Computed values

Within r²SCAN, CdZr4 (C2/m, monoclinic) is found to have an average Cd-site bond length (10 nearest neighbors) of 3.118 Å.